Computed values

BeGaBO4 in I-4 was studied in r2SCAN meta-GGA, where its magnetic moment equals 0.0 μ_B/atom.

Within r2SCAN meta-GGA, Na2LiP7 in P-1 is found to have an average volume per atom of 23 Å³/atom.